ordered In₀.₅Ga₀.₅N (P3m1), neutral interstitial hydrogen atom, 36-atom cell, from the pure elements by DFT-PBE (remark: doubtful) -> formation energy 1.07 eV
MAX-phase Ti₂CGe, neutral carbon vacancy, 32-atom cell, from the pure elements by PET-OMAD-S (machine-learned potential) -> formation energy 3.13 eV
NiPd₂RuGe₂ (P4̄m2), neutral antisite ruthenium on the nickel sublattice, 24-atom cell, from the pure elements by SevenNet-0 (machine-learned potential) -> formation energy 0.53 eV
InAl₅N₆ (P2/m), neutral nitrogen vacancy (site 3 of 4), 24-atom cell, from the pure elements by PET-OMat-S (machine-learned potential) -> formation energy 3.29 eV
tetragonal thallium indium telluride, neutral tellurium self-interstitial, 32-atom cell, from the pure elements by PET-MAD-S 1.6 (machine-learned potential) -> formation energy 1.48 eV
FePd (P63/mmc), neutral Pd vacancy, 36-atom cell, Fe-rich by PET-OMat-S (machine-learned potential) -> formation energy 1.81 eV
Sc₂CS (R3m), neutral carbon vacancy, 28-atom cell, from the pure elements by DFT-PBEsol -> formation energy 0.58 eV
BaK₃Se₂Cl (P4/mmm), neutral potassium self-interstitial, 28-atom cell, from the pure elements by PET-OMat-S (machine-learned potential) -> formation energy 0.82 eV
ZrHf₂Se₆ (C2/m), neutral hafnium vacancy, 27-atom cell, from the pure elements by MACE-MPA-0+D3(BJ) (machine-learned potential) (remark: doubtful: the cell, or its vacuum, may be too small for this result) -> formation energy 6.64 eV
wurtzite boron monophosphide, neutral interstitial hydrogen atom, 72-atom cell, P-rich by DFT-r2SCAN (remark: doubtful: it includes the strain energy of another functional's geometry) -> formation energy 2.90 eV
beta-trisilicon tetranitride (P6₃/m), neutral silicon vacancy, 28-atom cell, Si-rich by PET-OMat-S (machine-learned potential) -> formation energy 11.23 eV
HfZr2TiO8 (P-42m), neutral Ti interstitial, 24-atom cell, from the pure elements by SevenNet-0 (machine-learned potential) -> formation energy 1.91 eV
WSiC₂ (R3m), neutral carbon vacancy (3-fold site), 28-atom cell, from the pure elements by DFT-r2SCAN -> formation energy 1.21 eV
ordered GaSe₀.₈₇₅S₀.₁₂₅ (P1), neutral interstitial hydrogen atom, 32-atom cell, from the pure elements by PBE+D3(BJ) -> formation energy 1.51 eV
HfGeO4 (Cmmm), neutral H interstitial, 24-atom cell, from the pure elements by DFT-PBE (remark: doubtful: it includes the strain energy of another functional's geometry) -> formation energy 0.82 eV
TiNaKO₃ (C2/c), neutral sodium vacancy, 36-atom cell, from the pure elements by SevenNet-l3i5 (machine-learned potential) -> formation energy 3.17 eV
rock-salt yttrium monobismuthide, neutral interstitial hydrogen atom, 32-atom cell, Y-rich by MACE-MPA-0 (machine-learned potential) -> formation energy 0.61 eV
Zn₂CdMg₂O₅ (R3m), neutral antisite cadmium on the zinc sublattice (site 1 of 2), 30-atom cell, from the pure elements by DFT (LDA) (remark: doubtful: it includes the strain energy of another functional's geometry) -> formation energy 0.72 eV
Al₃TiO₆ (R3), neutral aluminum vacancy (site 1 of 3), 40-atom cell, from the pure elements by r²SCAN+D3(BJ) (remark: doubtful: it includes the strain energy of another functional's geometry) -> formation energy 1.46 eV
NiCoTi₂Si₈ (Cmmm), neutral silicon self-interstitial, 24-atom cell, from the pure elements by rev-vdW-DF2 (remark: doubtful: it includes the strain energy of another functional's geometry) -> formation energy 0.00 eV
Al₃Cu (C2/m), neutral antisite copper on the aluminum sublattice (next to 9 Al and 3 Cu), 48-atom cell, Cu-rich by vdW-DF-cx (remark: doubtful: it includes the strain energy of another functional's geometry) -> formation energy -0.31 eV
silver diphosphide (AgP₂) (P2₁/c), neutral interstitial lithium atom, 24-atom cell, from the pure elements by DFT-PBE (remark: doubtful: it includes the strain energy of another functional's geometry) -> formation energy 0.71 eV
TaW (Pm-3m), neutral W vacancy, 32-atom cell, Ta-rich by SevenNet-l3i5 (machine-learned potential) -> formation energy 2.50 eV
VMo₂WS₈ (Imm2), neutral antisite sulfur on the molybdenum sublattice, 24-atom cell, from the pure elements by DFT (LDA) (remark: doubtful: it includes the strain energy of another functional's geometry) -> formation energy 6.16 eV